First-principles data

Hf2SSe3, sheet by HSE03 => computed E_g (direct) 1.317 eV
magnesium cadmium tin oxide (MgCd₂SnO₄) [Imm2, no. 44], under 20 GPa by DFT (r2SCAN) => distance from Mg to its farthest first-shell neighbor 1.981 angstrom, volume change -29.68 %
TaNbAgCo3 [R3m] by MS1 (remark: doubtful: the average over energy may be far from the value at the Fermi level itself, and can even change the other way) => density of states N(E) averaged over approximately E_F ± 0.2 eV 0.856 states/eV per atom
BaSrPt2Zn3 [Cm] by hybrid DFT (HSE06) => density of states N(E) averaged over approximately E_F ± 0.2 eV 0.362 states/eV per atom
Pd₂Ir₂SbAs [P4mm, no. 99] by hybrid DFT (HSE06) => ΔE_f -0.44 eV/atom
In5GaP4Sb2 [Pmm2] by DFT (r2SCAN) => distance from P to its farthest first-shell neighbor 2.582 angstrom
Nb₁₁W intermetallic [Immm, no. 71] by DFT-PBEsol => θ_D from the mean sound velocity 240.5 K
gallium bismuth selenide (GaBiSe₄) [Cmmm, no. 65] by MACE-MPA-0 (machine-learned potential) => ΔE_f -0.06 eV/atom